DFT results

## Ca<sub>2</sub>Rh<sub>5</sub>Ga<sub>4</sub> [Fmmm]
r2SCAN meta-GGA results
interband ε2 (0.5 eV): 106
interband ε2 (0.75 eV): 52
interband ε2 (1 eV): 38
interband ε2 (1.25 eV): 29
interband ε2 (1.5 eV): 19
interband ε2 (2 eV): 12

## MgWF6 [R-3]
r²SCAN+U results
other spins edge below the valence band top: 3.78 eV
other spins edge above the conduction band bottom: 1.04 eV

## Tl2TiI4Cl2 [C2/m]
HSE06 hybrid DFT results
computed least direct gap: 1.89 eV
computed band gap with spin-orbit coupling: 1.64 eV
computed least direct gap with spin-orbit coupling: 1.80 eV

## SrRh3Si2 [P6/mmm]
r2SCAN meta-GGA results
width of hyperbolic range: 0.00 eV
mean interband ε2 from 800 to 2500 nm: 18

## Sc<sub>2</sub>TiZnC [P4/mmm]
r2SCAN meta-GGA results
colour CIELAB (L*): 74
colour CIELAB (a*): 0.00
colour CIELAB (b*): -4
colour CIELAB (C*): 4

## Zr<sub>2</sub>CuAuGa<sub>2</sub> [P3m1]
r2SCAN meta-GGA results
remark: metallic, and in good metals electrons carry most of the heat
bulk over shear modulus: 1.79
longitudinal sound speed: 5.05 km/s
transverse sound speed: 2.86 km/s
mean sound speed: 3.18 km/s
Debye temperature: 364 K
minimum lattice thermal conductivity: 0.89 W/(m K)

## CaIrInGa [C2/m], 193Ir Mössbauer spectrum
r2SCAN meta-GGA results
isomer shift against Ir metal (Ir): 0.61 mm/s

## Zr<sub>5</sub>MnSb<sub>2</sub> [I4/mcm]
r2SCAN meta-GGA results
volume: 21.5 Å³ per atom